We ran r²SCAN on CaMgH2N2 in Pnnm and found that its average volume per atom is 9.4 Å³ per atom. We ran LAK on Zr₄CoNi in #97 and found that its electronic density of states near the Fermi level (within about 0.4 eV) is 1.097 states/eV per atom. We ran r2SCAN+D3(BJ) on ordered In₀.₅Ga₀.₅S in #160 (+0.5% strain applied along the [0001] axis) and found that its lattice parameter a is 3.718 Å, its unit cell dimension c is 48.05 Å, its calculated density is 4.307 g/cm³, its average nearest-neighbour interatomic distance is 2.428 Å, its shortest Ga–neighbor distance in the first coordination shell is 2.369 Å and its maximum first-shell Ga–neighbour separation r_max is 2.441 Å. We ran HSE06 on NbRh₅ in #65 (-2.4% equibiaxial strain in (001)) and found that its electronic density of states near the Fermi level (within about 0.2 eV) is 0.480 states/eV per atom, its E_strain is 25.79 meV per atom and its average in-plane stress (tensile positive) is -12.79 GPa. We ran PBEsol on TaCu2 in P6/mmm and found that its bulk modulus is 195 GPa. We ran r²SCAN on BaNiGe in #62 and found that its E_form is -0.51 eV atom⁻¹. We ran LDA on InSbS₃ in #12 (+1% equibiaxial strain in (100)) and found that its E_strain is 1.526 meV per atom and its average in-plane stress (tensile positive) is 1.040 GPa. When GaAl2N3 in P3m1 (+2% biaxial strain in the (0001) plane, other dimensions held) is calculated with PBEsol, the E_strain is 12.50 meV per atom and the average in-plane stress (tensile positive) is 9.309 GPa. When AgAuN₄Te₂ in #2 (+1.5% strain along the [010] axis, no transverse cell relaxation) is calculated with r2SCAN+D3(BJ), the E_strain is 0.236 meV per atom and the σ_uniaxial (tensile > 0) is 0.203 GPa. We ran r2SCAN+D3(BJ) on SiBr₃ in #148 (under 4 GPa) (remark: without LO-TO splitting) and found that its highest phonon wavenumber at q = 0 (without LO–TO splitting) is 589 1/cm. When Be2Pb5S4Se3 in R3m is calculated with BEEF-vdW (remark: doubtful: it includes the strain energy of another functional's geometry), the E_form is -0.40 eV atom⁻¹. We ran PET-OMat-S (machine-learned potential) on KAg₃ZrSe₄ in #215 and found that its bulk modulus is 28 GPa.